{"formula": "Se5 Te4", "sg": "P1, no. 1", "case": "biaxially strained by -0.75% in the (100) plane", "xc": "PBEsol", "maximum distance from Te to its first-shell neighbors [angstrom]": 3.264, "strain along the (100) plane normal [%]": 0.802}
{"formula": "Bi1 Ta1 Te4", "sg": "Pmn21, no. 31", "case": "biaxially strained by +0.8% in the (001) plane", "xc": "PBE+D3(BJ)", "maximum distance from Te to its first-shell neighbors [angstrom]": 3.133, "strain along the (001) plane normal [%]": -0.831}
{"formula": "Pb8S2Se3Te3", "sg": "Pmm2", "case": "+2% uniaxial strain along [001]", "xc": "PBE", "maximum distance from Te to its first-shell neighbors [angstrom]": 3.642, "mean strain normal to the load axis [%]": -0.280}
{"formula": "ordered HfSSe0.5Te0.5", "sg": "Pm, no. 6", "case": "-1.5% strain applied along the [010] axis", "xc": "PBE+D3(BJ)", "maximum distance from Te to its first-shell neighbors [angstrom]": 2.939, "mean strain normal to the load axis [%]": 0.464}
{"formula": "Mo1 O6 Te1", "sg": "Pmn21, no. 31", "case": "biaxially strained by +1% in the (010) plane", "xc": "rev-vdW-DF2", "maximum distance from Te to its first-shell neighbors [angstrom]": 2.013, "strain along the (010) plane normal [%]": -1.146}
{"formula": "ordered WSe1.75Te0.25", "sg": "Cm, no. 8", "case": "biaxially strained by -2.4% in the (100) plane", "xc": "PBE+D3(BJ)", "maximum distance from Te to its first-shell neighbors [angstrom]": 2.702, "strain along the (100) plane normal [%]": 1.003}
{"formula": "Sn2STe", "sg": "Cm", "case": "-1% uniaxial strain along [100]", "xc": "PBEsol", "maximum distance from Te to its first-shell neighbors [angstrom]": 3.119, "mean strain normal to the load axis [%]": 0.331}
{"formula": "Bi2 Ge2 Te5", "sg": "Cm, no. 8", "case": "biaxially strained by -2% in the (100) plane", "xc": "PBE", "maximum distance from Te to its first-shell neighbors [angstrom]": 3.491, "strain along the (100) plane normal [%]": 1.050}